Simulation summary

compound & space group & case & functional & remark & result \\
\hline
Al2Ga2NP3 & #160 & P_N×, 32-atom cell, μ_i = μ_i(pure element) & r2SCAN & - & defect formation energy -0.42 eV \\
GaNiPt2 & #123 & Pd_Pt, substituted fraction x = 1/16 & r2SCAN & - & lattice constant a 3.898 Å; lattice constant c 3.617 Å; mean distance from the doped site to its 12 nearest neighbours 2.691 Å; change in volume per atom 0.380 % \\
Ti4VGa5 & P4/mmm & - & r2SCAN & - & density of states within about 0.2 eV of the Fermi level 0.614 states/eV per atom \\
Zr2Al4C5 & #166 & Cl_C (next to 3 Al and 3 Zr), substituted fraction x = 1/20 & r2SCAN+D3(BJ) & - & substitution energy -0.20 eV \\
Tl2SeI4(101) slab & #139 & 17.6 Å thick & r2SCAN+SOC & doubtful: it includes the strain energy of another functional's geometry & surface energy 0.07 J/m2 \\
Zr3C2(11-20) slab & #166 & 6.6 Å thick & r2SCAN+SOC & - & density of states within about 0.2 eV of the Fermi level 0.756 states/eV per atom \\
Ta2MnS6 & #12 & freestanding sheet, 2L & HSE06+D3(BJ) & - & net moment 0.11 μB/atom \\
GaAgTe2(11-20) slab & #160 & 11.1 Å thick & r2SCAN & - & mean distance to the nearest neighbour 2.617 Å; distance between the film's outermost nuclei 10.23 Å; shortest distance between two atoms 2.508 Å \\